DFT results

| formula | symmetry | system | theory | result |
|---|---|---|---|---|
| Fe6SnSi | P4/mmm | +2.4% uniaxial strain along [110] | r2SCAN | density of states within about 0.2 eV of the Fermi level 0.715 states/eV per atom; spin polarisation near the Fermi level -48.23 %; largest spin moment on one atom 2.733 μB |
| Pd3Se2 | No. 63 | on the lattice of Ni3Se2 | PBEsol | density of states within about 0.2 eV of the Fermi level 0.496 states/eV per atom |